O-substituted As dangling bond (three Ga back-bonds) near the HfO2/GaAs(110) interface, 1.1-Å depth in GaAs relative to interface 2, where the lower (110) face of GaAs meets HfO2
functional: HSE06
remark: one site in one model; a metastable level; includes a wider rearrangement of the stack; the carrier is trapped on other atoms nearby; this method missed its lab check
Et − Ev (0/-1), GaAs: 0.97 eV

interstitial hydrogen near the interface of an Al2O3 layer on As-terminated GaAs(001), 7.3 Å into the GaAs from interface 2, the lower As-terminated (001) face of GaAs against Al2O3, bonded to 1 As + 1 Ga at charge +1, bonded to 1 Ga at charge -1
functional: r2SCAN
remark: one site in one model; a metastable level in HSE06; the same calculation in HSE06 missed its lab check
Et − Ev (+1/0), GaAs: 0.79 eV